At the hybrid DFT (HSE06) level, a (11-20)-oriented surface of hexagonal ZrAuIn (P6_3/mmc) (7.2 Å film) shows a work function of 4.26 eV.
At the r2SCAN+SOC level, a (10-11)-oriented surface of rhombohedral BaMg2Ag2Ga2 (R-3m) (11.6 Å film) shows a work function of 3.44 eV.
At the DFT (LDA) level, the (110) surface of HfZr2CN2 (I4/mmm) (9.1 Å film) shows a work function of 2.89 eV.
According to vdW-DF3-opt1, a (100)-oriented surface of tetragonal BaRh2GeP (I4mm) (6.0 Å film) has a work function of 3.59 eV.